Computed values

Nb2WCoB3(021) surface in Cmcm, #63
functional: DFT (r2SCAN)
surface energy per unit area: 3.59 J m-2

ScNiAs in F-43m
functional: hybrid DFT (HSE06)
calculated min. direct gap: 1.63 eV

AcThPaO6 in Imm2
functional: DFT (r2SCAN)
total magnetic moment per atom: 0.00 μB per atom

BaCu2NbN3 in P21/m, #11, spin-unpolarized
functional: DFT (r2SCAN)
ρ: 6.64 g/cc
cohesive energy of the solid: 4.98 eV atom⁻¹
N(EF): 0.037 per eV per atom

AgZn2InSe4 in P-3m1, #164
functional: r²SCAN+rVV10
bulk elastic modulus: 67 GPa

Fe4Co4C in I4/mmm, (312) surface
functional: DFT (r2SCAN)
work function φ: 4.35 eV

MnCuGe in F-43m, #216
functional: DFT (r2SCAN)
ΔEf: 0.00 eV atom⁻¹

LaMnFeGaGe in Imm2
functional: DFT (r2SCAN)
ΔEf: -0.45 eV atom⁻¹

TbTiTaN4 in Pnma, #62
functional: PET-OMat, harmonic, on a structure that the potential relaxed and DFT didn't
MLIP-predicted lowest ω_opt(Γ) (< 0 if imaginary): 57 cm-1
ML-potential frequency of the top Gamma-point phonon excluding the LO shift: 721 cm-1
minimum phonon frequency over cell-doubling q-points with a machine-learned interatomic potential (negative values denote imaginary frequencies): 49 cm-1
most negative phonon frequency (MLIP, 0 if no imaginary modes): 0 cm-1
MLIP maximum phonon frequency: 816 cm-1
average vibrational frequency calculated with a machine-learned force field: 362 cm-1

Mg2FeO2(BO3) ludwigite(201) surface
functional: r²SCAN+U
ionisation energy: 5.22 eV

Zn3BN3 in P63/mmc, #194
functional: DFT (r2SCAN)
average volume per atom: 11.6 Å^3/atom

TlBiTeSe in R-3m, #166
functional: r²SCAN+rVV10
ρ: 8.04 g/cc
decomposition energy (negative if stable): 7 meV/atom
cohesive energy of the solid: 2.94 eV atom⁻¹

Mn2AlO2F3 in Pnma, #62
functional: r²SCAN+U
average volume per atom: 11.7 Å^3/atom

Sn2Sb3 in R-3m, #166
functional: r²SCAN+rVV10
ρ: 6.99 g/cc
cohesive energy of the solid: 3.04 eV atom⁻¹
N(EF): 0.479 per eV per atom

Sr2Sb2Te3 in R-3m
functional: rev-vdW-DF2
ρ: 4.82 g/cc
decomposition energy (negative if stable): 154 meV/atom
N(EF): 0.00 per eV per atom

Mn7C in Cmcm, #63
functional: DFT (r2SCAN)
total magnetic moment per atom: 0.00 μB per atom